Computed values

mBJ predicts that W2CaBaO8 (No. 82) (remark: doubtful) has a mean electron effective mass of 3.53 m_e.

LMBJ gives Al3P2As (No. 31) (remark: doubtful) a mean electron effective mass of 0.36 m_e.